Computed values

## bare NiAl(110), ordered monolayer of the alkyne C6H10 (R-C≡CH → RCC* + ½ H2, R = butyl), 3.46 molecules per nm², 2 per cell
rev-vdW-DF2 results
remark: this kind of calculation missed its lab check; such tilts were far too large
mean polar angle of the tail axes w.r.t. the surface normal: 58 °

## bare (100)-oriented TiN surface, ordered monolayer of the amine C4H11N (R-NH2 → RNH2*, R = butyl), 4.48 molecules/nm², 2 per cell
rev-vdW-DF2 results
remark: this kind of calculation missed its lab check; such tilts were far too large
mean polar angle of the tail axes w.r.t. the surface normal: 45.5 °

## clean rutile GeO2(110), ordered monolayer of the alcohol C18H38O (R-OH → RO* + H*, R = octadecyl, H* on a surface anion), 3.74 molecules/nm², 2 per cell
rev-vdW-DF2 results
remark: this kind of calculation missed its lab check; sensitive to the slab's thickness; such tilts were far too large; protons moved, so the layer isn't quite the equation's product
mean polar angle of the tail axes w.r.t. the surface normal: 48 °

## bare Ir(111), ordered monolayer of the phosphonic acid C7H9O3P (R-PO(OH)2 → RPO3H* + ½ H2, R = benzyl), 5.24 molecules per nm², 2 per cell
rev-vdW-DF2 results
remark: this kind of calculation missed its lab check; such tilts were far too large
mean polar angle of the tail axes w.r.t. the surface normal: 24 °

## (111) face of bare platinum, ordered monolayer of the phosphonic acid C6H7O3P (R-PO(OH)2 → RPO3H* + ½ H2, R = phenyl), 4.28 molecules/nm², 2 per cell
rev-vdW-DF2 results
remark: this kind of calculation missed its lab check; such tilts were far too large
mean polar angle of the tail axes w.r.t. the surface normal: 21 °